DFT results

clean adatom-covered Ge(111)-(2×2) surface, reaction SnH4(g) → SnH3* + H* (dissociative adsorption; SnH3 goes to the Ge rest atom and H to the Ge adatom) at an adatom and the nearest rest atom (bare Ge and bare Ge), cell cross-section 1.66 nm² parallel to the surface by r2SCAN+rVV10 => transition-state interatomic distance of the Sn–Ge bond made in the reaction 3.12 Å, transition-state interatomic distance of the H–Ge bond made in the reaction 2.01 Å, TS bond length of the Sn–H bond that is cleaved 1.88 Å, lower bound on the magnitude of the imaginary frequency at the transition state 118 cm-1